Calculated properties

We ran DFT-PBEsol on Ni₃Pd₅Ag₂Cu₂In₄ (No. 8) and found that its average distance d_avg from Ni to the 12 nearest atoms is 2.744 angstrom and its average distance d_avg from Pd to the 12 nearest atoms is 2.762 angstrom.